Computed values

InGaZnO4 (P2/m), Se on O's site, with its cations ordered, on the O site with 2 Ga + 2 Zn neighbours at a mean 2.03 Å, net spin 0 μB at charge +2 and 1 μB at charge +1 by HSE06 (remark: one charge is never the lowest (negative U); one vibration describes it poorly; such values missed their lab check) -> Huang–Rhys factor S for relaxation in charge state +2 from the geometry of charge state +1 50, ħΩ (charge +2, +2/+1 configuration coordinate) 32 meV, ħΩ (charge +1, +2/+1 configuration coordinate) 20 meV